DFT results

RPBE on r²SCAN geometries predicts that Mo on Cu's site at the coherent twin boundary on (111) in Cu in Fm-3m (remark: not checked against measurements) has a segregation energy at the site closest to the fault plane (negative = bound) of 0.065 eV and a segregation energy at the lowest-energy site near the fault (negative = bound) of -0.004 eV. HSE06 on r²SCAN geometries predicts that Sn on N's site at the prismatic stacking fault on (11-20) in aluminum nitride in P63mc (shift vector 1/2[1-101], supercell charge -1) (remark: not checked against measurements) has a segregation energy at the site closest to the fault plane (negative = bound) of -1.911 eV. RPBE on r²SCAN geometries predicts that Ag on Ir's site at the intrinsic stacking fault on (111) in Ir in Fm-3m (remark: not checked against measurements) has a segregation energy at the site closest to the fault plane (negative = bound) of -0.231 eV. PBEsol on r²SCAN geometries gives Ni on Ta's site at the coherent twin boundary on (112) in tantalum in Im-3m (with an in-plane translation away from the ideal structure) (remark: not checked against measurements) a segregation energy at the site closest to the fault plane (negative = bound) of -0.032 eV.